compound; space group; theory; formation energy per atom [eV per atom]
Li2TlAsBr6; R-3; PET-OMat-S (machine-learned potential); -1.11